ωB97M-V//ωB97X-D3(BJ) gives gaseous TeH(hmds) (name: (bis(trimethylsilyl)amido)hydridotellurium) a Te 5p character of the excess-electron orbital in the relaxed anion of 61 %, a N 2p character of the excess-electron orbital in the relaxed anion of 27 % and a root-mean-square orbital radius r_rms of the excess electron (relaxed anion) of 2.2 angstrom.